Compound  Space group  Theory  Polycrystalline transverse sound velocity [km s⁻¹]  Debye temperature (elastic) [K]
TaNb₂MoCo₈  P3m1, trigonal  DFT-r2SCAN  2.601  372.3
MgNi₂O₃  C2/m, monoclinic  MACE-MPA-0 (machine-learned potential)  4.375  678.6